First-principles data

TlMg(SO4)2 (R-3) by r2SCAN => mean Tl Bader volume 21.7 Å³, mean Mg Bader volume 4.7 Å³, mean S Bader volume 3.4 Å³, mean O Bader volume 14.0 Å³
TaMnB3 (Cmcm) by r2SCAN => Mn quadrupolar coupling constant CQ (absolute value) 25.0 MHz, highest ν_NQR(Mn) 7.30 MHz